First-principles data

dissociative electron capture by gaseous GeCl$_2$(C$_2$H$_4$) to give GeCl(C$_2$H$_4$)⁻ and atomic chlorine by PBE0-D3(BJ)//ωB97X-D3(BJ) (remark: not checked against measurements) -> thermodynamic threshold (T = 0 K) 1.68 eV
amorphous InGaZnO_x (In/Ga/Zn molar ratio 4/2/3), O atom (bonded to 1 In, 2 Ga and 1 Zn; 2.81 Å from the defect) at an O vacancy holding two H (charge +2; as one H on metal and a hydroxyl; the missing O was bonded to 1 In, 1 Ga and 2 Zn; nearest metals Ga at 1.8 Å, Zn at 2.1 Å, In at 2.5 Å, Zn at 2.9 Å and Zn at 3.5 Å) by r2SCAN (remark: such values missed their lab check; a learned potential made the glass) -> C_Q(¹⁷O) 4.25 MHz, EFG asymmetry parameter η 0.51
h-boron nitride (P6$_3$/mmc), iron at the boron position, in the growth that favours it most, with chemical potentials relative to the elements of 0 eV for Fe and -1.77 eV for B by r2SCAN+rVV10 with HSE06 band edges (remark: not converged with the cell's size; not checked against measurements) -> charge-state +1 formation energy (E$_F$ at the VB maximum) 2.87 eV, charge-state 0 formation energy (E$_F$ at the VB maximum) 4.14 eV, charge-state -1 formation energy (E$_F$ at the VB maximum) 7.94 eV, charge-state -2 formation energy (E$_F$ at the VB maximum) 12.81 eV, formation energy with the Fermi level at midgap 4.14 eV
ruthenium aluminide (Pm$\bar{3}$m), nitrogen interstitial, under 1 bar each of NH3 and H2, if no compound forms by RPBE on rescaled r2SCAN geometries (remark: not checked against measurements) -> log10 of the nitrogen solubility (atoms per host atom) at 100 °C -19.2, log10 of the nitrogen solubility (atoms per host atom) at 400 °C -10.1, log10 of the nitrogen solubility (atoms per host atom) at 800 °C -5.6
wurtzite-type CoO(0001) surface with a bridging OH coverage of 5.7 nm⁻² (model of the native oxide of Co), MoCl5 adsorbed on a full inhibitor layer of acetylacetone (enol) (bound by Hacac + OH* → C5H7O2* + H2O; 2.8 per nm²), less one molecule per cell,, 1.40 nm² cell by transition-state theory on r2SCAN+rVV10 (remark: not checked against measurements; a surface atom is drawn up, over an unknown barrier; with estimated vibrations) -> activation energy of non-dissociative desorption at 400 °C (Arrhenius) 4.50 eV, log10 of the desorption prefactor of the molecularly adsorbed species in s⁻¹ at 400 °C 17.7, log10(k$_{des}$/s⁻¹) for molecular desorption at 250 °C -25.7, log10(k$_{des}$/s⁻¹) for molecular desorption at 400 °C -16.0, log10(k$_{des}$/s⁻¹) for molecular desorption at 550 °C -9.9
monoclinic HfO2(010) between TiN(001) electrodes with 3.7 more O per nm², Hf atom (bonded to 7 O at 2.00 to 2.29 Å; 5.5 Å into the monoclinic HfO2(010) from the electrode's outer plane) in a stack by PBEsol ΔSCF on r2SCAN geometries (remark: atoms' shifts narrowly missed their lab check; one small model of the interface; the shift's zero is unsure by a few tenths of an eV; the frozen core made Hf's shifts 21% too large in test molecules) -> Hf 4f BE shift (reference: mean peak position in monoclinic HfO$_2$(010), 3–5.5 Å from the metal) -0.04 eV, initial-state contribution to the Hf 4f core-level shift relative to the mean line position 3 to 5.5 Å from the metal in monoclinic HfO$_2$(010) -0.11 eV, Hf 4f final-state shift in BE vs. the average 3–5.5 Å from the metal in m-HfO$_2$(010) 0.07 eV
clean AlN(10$\bar{1}$0) slab, surface N atom (bonded to 3 Al, and to Al of the adsorbate; level with the adsorbate-free surface's top heavy atom) beside intact adsorbed AlMe3, coverage 1.08 per nm² by r2SCAN+rVV10 (remark: at best metastable, as a reacted form is lower) -> min. N-Al bond distance 1.86 Å, longest N–Al bond length 1.89 Å, N–Al bond length to the adsorbate 1.89 Å
amorphous In-Ga-O with In:Ga = 1:1, O atom (bonded to 3 In; 3.30 Å from the defect) at interstitial H (charge -1; as H on metal; nearest metals In at 1.7 Å, In at 2.0 Å, Ga at 3.2 Å, Ga at 3.5 Å and In at 3.5 Å) by r2SCAN (remark: not checked against measurements; a learned potential made the glass; usually not the lowest form at this charge; includes a lasting rearrangement of the glass; without the cell's charged background, about 0.2 eV higher per unit of positive charge; with the core hole its sign may differ) -> initial-state ΔBE(O 1s) vs. the O mean in the defect-free film -0.25 eV, initial-state ΔBE(O 1s) vs. the same atom without the defect 0.01 eV
interstitial oxygen in amorphous indium gallium zinc oxide (In:Ga:Zn = 1:4:1), charge 0, as a peroxide ion, with O bonded to Zn at 1.96 Å, Ga at 2.08 Å, and O bonded to Ga at 1.88 Å, Zn at 2.08 Å by r2SCAN (remark: a learned potential made the glass) -> d(O–O) 1.499 Å, ω$_{max}$ of the defect (harmonic, host fixed) 841 1/cm, ⟨q$_{Bader}$⟩ of those O atoms -0.71 e
B1 magnesia, scandium at the magnesium position, charge +1, no free-carrier scattering, 1e20 defects/cm³ by HSE06 (partly with r2SCAN force constants) + T-matrix and Boltzmann transport (remark: the same calculation in r2SCAN missed its lab check on dopants that give free carriers; the defect's scattering is probably a little low) -> κ$_{lat}$ at room temperature with the defect modeled as a pure force-constant perturbation 51.0 W/mK
the aqueous cleavage of the Si-O bond of Si(OSiH3)2(OH)-OH (a cluster model of SiO2) by HF, 3 further explicit waters, etchant at 1 mol/L, associative path by ωB97M-V/SMD//B3LYP-D4 (remark: this method missed its lab check) -> relative Gibbs energy of the post-reaction complex (25 °C, separated reactants as zero) 4.9 kJ mol⁻¹
clean Mo(110) surface, reaction MoCl5 → MoCl5* (between the inhibitors) at a full inhibitor layer of butanethiol (bound by BuSH → C4H9S* + ½ H2; 5.9 per nm²), less one molecule per cell,, 1.54 nm² cell by rev-vdW-DF2//r2SCAN+rVV10 (remark: not checked against measurements; its electronic state is in doubt; the inhibitors move aside, over an unknown barrier) -> energy of the adsorbed products relative to the separated reactants -3.76 eV
gas-phase dissociative ionization e⁻ + GeH3(SiMe3) → GeH2(SiMe3)⁺ + H + 2 e⁻ by B2GP-PLYP-D3(BJ)//ωB97X-D3(BJ) (remark: not checked against measurements) -> thermodynamic threshold (T = 0 K) 10.23 eV
HfBr$_4$/hydroxylated m-ZrO$_2$($\bar{1}$11), bridging OH density 4.5 nm⁻², coverage 0.75 per nm², intact by HSE06-D3//r2SCAN+rVV10 (remark: not checked against measurements; a bond of the surface opens) -> binding energy to the surface (negative if bound) -3.98 eV
amorphous Al2O3 with 7.2 OH per nm², reaction MoCl5 → MoCl4* + Cl* at a full inhibitor layer of pyrrole (bound by pyrrole + OH* → C4H4N* + H2O; 2.7 per nm²), 1.11 nm² cell, gas at 10 Pa by transition-state theory on rev-vdW-DF2//r2SCAN+rVV10 (remark: not checked against measurements; one patch of a glass that a learned potential made; the product can fall back, so it assumes a further step that takes 1 s; the slab has a lower form; with estimated vibrations) -> log10 of the net turnover frequency in s⁻¹ at 250 °C, neglecting competing reactions -9.5, log10 of the net turnover frequency in s⁻¹ at 400 °C, neglecting competing reactions -10.5, log10 of the net turnover frequency in s⁻¹ at 550 °C, neglecting competing reactions -11.1
α-cristobalite SiO$_2$(101) slab with single (Q3) silanols at a coverage of 4.9 nm⁻², C atom (in a molecule with no bond to the surface; bonded to 3 H and N; one of 2 alike) of intact adsorbed SiMe3(NMe2), coverage 0.61 per nm² by r2SCAN on r2SCAN+rVV10 geometries -> ground-state Bader charge of C 0.36 e, Bader charge on C in the core-hole state, including the charge of the hole -0.78 e, number of electrons gained by the adsorbate on core-hole formation from Bader analysis, which overestimates the charge transfer 0.06, range of initial-state C 1s core-level shifts among like atoms (max − min) 0.06 eV
dissociative electron capture by gaseous CH$_2$BrI to give CHBrI⁻ and atomic hydrogen by CCSD(T)//ωB97X-D3(BJ) (remark: not checked against measurements) -> thermodynamic threshold (T = 0 K) 2.26 eV
the bcc W(110) / 4 atomic planes of Mo2N (fcc metal with ordered N in half of its octahedral holes)(001) / bcc W(110) junction, listed from the bottom up, matched at 8:3:8 surface cells, strained by up to 2.7%, each crystal's close-packed rows turned from the last one's by 8° then 8° by PBEsol + Landauer transport (remark: the same calculation in r2SCAN missed its lab check on sharp joins of pure metals; an idealized interface; a layer is distorted or partly rebuilt) -> areal resistance 2.31 fΩ m², ⟨R⟩, average electron reflection probability 67.9 %, Landauer conductance per unit area 0.2935 ×10¹⁵ S/m²
gas-phase ion-pair formation e⁻ + Mo(NtBu)(NH2) → Mo(NH2)⁻ + NtBu⁺ (rearranged) + e⁻ by PBE0-D3(BJ)//ωB97X-D3(BJ) (remark: not checked against measurements) -> thermodynamic threshold (T = 0 K) 10.04 eV
an interstitial O2 molecule in amorphous InGaZnO4 (cooled at 3 K/ps), at a site beside a void where it rests at charge 0 as a triplet O2 molecule, with O bonded to Zn at 2.43 Å, and O bonded to no metal, Fermi level at the conduction band minimum, against O2 gas by r2SCAN (remark: a learned potential made the glass; not checked against measurements, and a related check on crystals missed; without dispersion; one site in one model; includes a lasting rearrangement of the glass) -> charged-state formation energy (q = 0) 0.65 eV
fluorinated β-Ga$_2$O$_3$ (010) surface with an F coverage of 11.6 nm⁻², ligand transfer F* + NbCl5 → Cl* + NbFCl4, which hands Cl to a top Ga atom (originally bonded to 3 F and 2 O), 1.37 nm² cell by HSE06-D3(BJ)//r2SCAN+rVV10 (remark: r2SCAN+rVV10 missed its lab check on barriers; a higher saddle may lie on the way; a lower path may exist; the surface is metastable, as it has a lower form) -> energy barrier from the adsorbed state 0.53 eV, energy of the TS referenced to the separated reactants -1.44 eV, E$_a$,rev (from the adsorbed products) 0.09 eV
Rh(EtCp) adsorbed on Rh(111) precovered with 4.0 N per nm², 1.01 nm² cell by rev-vdW-DF2 -> shortest bond between an Rh atom of the adsorbate and an Rh atom of the surface 2.67 Å, longest C-C bond length in the adsorbate 1.53 Å, longest intra-adsorbate Rh-C bond length 2.21 Å
amorphous In-Ga-Zn oxide (In:Ga:Zn = 2:1:1), Zn atom (bonded to 4 O; 2.53 Å from the defect) at interstitial H (charge -1; as a hydroxyl; nearest metals In at 2.5 Å, Zn at 2.5 Å, In at 2.6 Å, In at 2.6 Å and Zn at 2.7 Å) by r2SCAN (remark: such values missed their lab check; a learned potential made the glass; metals trap two of the electrons, and in HSE06 such forms are almost never as stable as charge +1) -> ⁶⁷Zn quadrupolar coupling constant C_Q 22.1 MHz, EFG asymmetry parameter η 0.62
rocksalt SrO/BaO (001) superlattice, 1 and 1 cation planes in turn, stress-free by r2SCAN+rVV10 (remark: not checked against measurements) -> energy relative to 0.5 rock-salt SrO + 0.5 rock-salt BaO 106.5 meV per formula unit